Calculated properties

trigonal ScSiTe3 (P-31m, no. 162) | r²SCAN+D3(BJ) (remark: without LO-TO splitting) | highest Γ-point phonon frequency: 520 cm^-1
trigonal LiCaScF6 (P3, no. 143) | r2SCAN (remark: without LO-TO splitting) | highest Γ-point phonon frequency: 467 cm^-1
rhombohedral Na3TeO3F3 (R3, no. 146), P = 12 GPa | HSE06 (remark: without LO-TO splitting) | highest Γ-point phonon frequency: 872 cm^-1
tetragonal TiSnO4 (I4_1/amd, no. 141) | PBEsol (remark: without LO-TO splitting) | highest Γ-point phonon frequency: 882 cm^-1
cubic Rb2NaCaF6 (Fm-3m, no. 225), P = 3 GPa | r2SCAN (remark: without LO-TO splitting) | highest Γ-point phonon frequency: 453 cm^-1
rhombohedral SiBr3 (R-3, no. 148), P = 2 GPa | r²SCAN+D3(BJ) (remark: without LO-TO splitting) | highest Γ-point phonon frequency: 574 cm^-1
trigonal CaScCu2Ga2 (P-3m1, no. 164) | HSE06 (remark: without LO-TO splitting) | highest Γ-point phonon frequency: 244 cm^-1
orthorhombic KCa2TaO5 (Immm, no. 71) | r2SCAN (remark: without LO-TO splitting) | highest Γ-point phonon frequency: 745 cm^-1